Simulation summary

Compound & Case & Method & Remark & Change in the electron barrier on polarization switching (pointing away from the electrode minus toward it) [eV] \\
\hline
short-circuited Mo(110)/Hf$_{0.5}$Zr$_{0.5}$O$_2$(001)/Mo(110) capacitor with a polar Pca2_1 film & 8 cation planes thick, ordered alloy, bcc Mo strained to fit the film, abrupt single-domain model, polarization counted from cubic fluorite, with Nb in place of the metal of the electrode's first plane at its top interface, at the bottom electrode & PBEsol on r²SCAN+rVV10 geometries & the same calculation in r2SCAN+rVV10 missed its lab check; includes any change in the interface's bonding & -0.07 \\